First-principles data

- A-lanthanum oxide, Co substituting for La (Co_{La}), charge 0, spin 2, about Cs symmetry, nucleus: Co with 4 O at 1.83 to 1.95 Å, part of the defect and with the most spin: PBEsol on HSE06 geometries (remark: not checked against measurements) quadrupole coupling eQVzz/h of ⁵⁹Co 116 MHz
- Si2N2O (Cmc21), Co on Si's site, charge -2, spin 3/2, about C1 symmetry, nucleus: Co with 1 O at 1.87 Å and 3 N at 1.95 to 1.96 Å, part of the defect and with the most spin: r2SCAN on HSE06 geometries (remark: not checked against measurements) quadrupole coupling eQVzz/h of ⁵⁹Co 45.1 MHz